DFT results

monoclinic ordered CuIn0.5Al0.5O2 (space group P2/m), +1% biaxial strain in the (100) plane by r2SCAN+D4 → conduction-band effective mass 0.56 m_e
ZrNbSi2Bi2 (space group P4mm) by MS-PBEl → DOS within ~0.2 eV of E_F 0.296 states/eV per atom
alpha-oxygen, +1% uniaxial strain along [010] by BEEF-vdW → maximum atom-resolved spin moment 0.821 μ_B, energy relative to the unstrained structure -0.155 meV/atom, uniaxial tensile stress (negative in compression) 0.069 GPa
Al3GaN3P (space group Cm) by PBE0 (remark: doubtful: it includes the strain energy of another functional's geometry) → ΔE vs. Pm order -1.617 meV/atom
NaLaPb2O6 (space group P4/mmm) by MACE-MPA-0 (machine-learned potential) → average volume per atom 15.3 Å^3/atom
cubic C4H12Br4FeP (space group F-43m), at 1 GPa by HISS (remark: doubtful) → conduction-band effective mass 1.89 m_e
tetragonal Co1 Si1 Ta1 (space group P4/nmm) by LDA → DOS within ~0.4 eV of E_F 0.648 states/eV per atom
Mo3 S4 Se2, ultrathin sheet by r²SCAN → DOS within ~0.2 eV of E_F 0.219 states/eV per atom, degree of spin polarisation around E_F 55.13 %, maximum atom-resolved spin moment 1.122 μ_B
orthorhombic Ba1 O4 Sn1 Sr1 (space group Cmc21) by HSE → calculated smallest direct gap 4.533 eV
orthorhombic ordered Ba0.5Ca0.5HgBi2 (space group Imma) by PET-OMAD-S (machine-learned potential) → lowest optical phonon frequency at Γ (imaginary shown as negative) 13.62 cm^-1
rhombohedral Hf3 O8 Sc5 (space group R-3m) by HSE → DOS within ~0.4 eV of E_F 0.323 states/eV per atom
orthorhombic cadmium tin diarsenide (space group Ama2) by r2SCAN+D3(BJ) → average volume per atom 28.1 Å^3/atom
hexagonal molybdenum mononitride (space group P63/mmc), +2.4% uniaxial strain along [1-100], other dimensions held by HSE → calculated E_gap 0.00 eV; vs expt.: unstrained MoN (phase not stated): band gap = 0 eV (a metal, no gap)
rhombohedral As1 P3 (space group R3m) by r2SCAN+D3(BJ) → average volume per atom 19.6 Å^3/atom
orthorhombic ordered Si0.5Ge0.5 (space group Pnnm), on the lattice of SiSn by rMGGAC → calculated E_gap 0.64 eV; vs expt.: Si0.5Ge0.5 (alloy, amorphous): optical gap = 1.45 eV (film, hydrogenated a-Si,Ge:H, about 50 at.% Ge, glow discharge, Tauc plot)
trigonal Co2 Ga2 Se5 (space group P-3m1), at 1.5 GPa by rVV10 → ΔV/V -2.870 %
monoclinic ordered Al0.5In0.5TaO4 (space group Cm), on the lattice of InFeTa2O8 by r²SCAN → calculated E_gap 4.35 eV
rhombohedral caesium hexafluorobromate (space group R-3m) by PET-MAD-S 1.6 (machine-learned potential) → elastic stiffness constant C44 2.52 GPa, Poisson's ratio (Hill) 0.314, longitudinal acoustic velocity (polycrystalline average) 2.540 km s⁻¹, isotropic aggregate V_S 1.322 km s⁻¹, Debye temperature derived from elastic moduli 166.4 K
orthorhombic Ge1 Mn1 O2 (space group Cmc21), +2% biaxial strain in the (010) plane, other dimensions held by r2SCAN+rVV10 → conduction-band effective mass 0.49 m_e
tetragonal Ge1 N8 Pb1 Si4 (space group I-4) by rSCAN → average volume per atom 11.0 Å^3/atom
tetragonal Mn5 Ti4 Y1 (space group P4/mmm) by PET-OMat-S (machine-learned potential) → lowest optical phonon frequency at Γ (imaginary shown as negative) 52.42 cm^-1
cubic Fe1 Ir3 (space group Pm-3m), +1.5% uniaxial strain along [110] by GGA-PBEsol → DOS within ~0.4 eV of E_F 1.109 states/eV per atom, maximum atom-resolved spin moment 2.297 μ_B, energy relative to the unstrained structure 4.418 meV/atom, uniaxial tensile stress (negative in compression) 6.960 GPa
CrTi5MoN7 (space group R3m) by PET-OMat-S (machine-learned potential) → formation energy per atom -1.37 eV atom⁻¹
orthorhombic Ag1 Ni1 (space group Pmma) by GGA-PBEsol → DOS within ~0.2 eV of E_F 1.401 states/eV per atom, degree of spin polarisation around E_F -58.16 %, Voigt–Reuss–Hill shear modulus 39.20 GPa, aggregate Young's modulus Y (VRH) 108.5 GPa, maximum atom-resolved spin moment 0.283 μ_B, Poisson's ratio (Hill) 0.385